Simulation summary

M-YTaO4, at p = 4.5 GPa / HSE06+BSE / ground-state direct-exciton binding energy 0.810 eV / optical gap (lowest bright exciton) 5.290 eV / RI at 589 nm (incl. excitons) 2.168